r²SCAN+rVV10 run on Mg2LaBiO6 (R-3) finished: formation enthalpy = -2.41 eV per atom
DFT (r2SCAN) run on RuAl2 (Fddd), +1% biaxial strain in the (100) plane, other dimensions held (remark: without LO-TO splitting) finished: highest phonon wavenumber at q = 0 (without LO–TO splitting) = 464 1/cm